[GW (G0W0@HSE06)] Ca5Bi2O2 in P4/mmm: calculated band gap E_g = 1.97 eV
[vdW-DF-C09] AgCd2InSe4 in Cm: calculated band gap E_g = 0.00 eV
[HISS] PdMoWV in P4/nmm: calculated band gap E_g = 0.00 eV
[SCAN] Bi4Sn3 in P-43m, under an applied pressure of 2 GPa: calculated band gap E_g = 0.00 eV
[r2SCAN] NiPd2PtGe4 in Pm, +4.5% strain applied along the [001] axis: calculated band gap E_g = 0.00 eV
[MS2] Sn2SrBa2O7 in I4/mmm, under an applied pressure of 5 GPa: calculated band gap E_g = 2.88 eV
[WC] AuSi2 in Pbca: calculated band gap E_g = 0.00 eV
[SCAN0] Li2C2N2TeSe in P3m1: calculated band gap E_g = 4.89 eV
[HSE06] Ru2FeNb3Ti6 in Cmmm, -1.5% strain applied along the [100] axis: calculated band gap E_g = 0.00 eV
[HSE06+D3] Al4GaInSe6 in Cm: calculated band gap E_g = 2.39 eV
[HSE06] InBa2SbP in P2_1/m: calculated band gap E_g = 0.00 eV
[HSE06+D3(BJ)] ordered In0.375Ga0.625Se0.625S0.375 in P3m1, (0001) in-plane biaxial strain of -1.5%: calculated band gap E_g = 2.00 eV
[HISS] Mo6Pt7 in R-3m, on the lattice of Ta6Pt7: calculated band gap E_g = 0.00 eV
[LDA] ordered In0.6Ga0.4P0.4Sb0.6 in C2: calculated band gap E_g = 0.00 eV
[GW (G0W0@r2SCAN)] AuCl3 in P21/c, -1% uniaxial strain along [100]: calculated band gap E_g = 3.58 eV
[r2SCAN+D3(BJ)] PtS2Cl6 in P-1, under an applied pressure of 2 GPa: calculated band gap E_g = 2.01 eV
[M06-SX] ordered LaAs2O4Br0.5Cl0.5 in I4/mmm, in the unit cell of La2Sb4O8BrCl: calculated band gap E_g = 1.15 eV
[r2SCAN] CuAlBaTe2Se in Cmc2_1, in the unit cell of BaScCuTe2Se (remark: doubtful: the gap is so narrow that the bands may be crossed or inverted): calculated band gap E_g = 0.08 eV
[HSE06] CmPt2 in Fd-3m, +1% strain applied along the [111] axis: calculated band gap E_g = 0.00 eV
[r2SCAN] Au8Pt3 in C2/m: calculated band gap E_g = 0.00 eV
[r2SCAN] In4CrMgSe8 in R3m: calculated band gap E_g = 0.00 eV
[r2SCAN] Ga2InTeSe2, two-dimensional (2D) nanosheet, in-plane uniaxial ε = +1%, ⊥ shortest lattice translation: calculated band gap E_g = 1.57 eV
[RS-DDH] HgF2 in Pnma: calculated band gap E_g = 3.06 eV
[HSE06] Al6Cu3Ru in P3m1, applied [1-100]–[0001] shear of +3.6%: calculated band gap E_g = 0.00 eV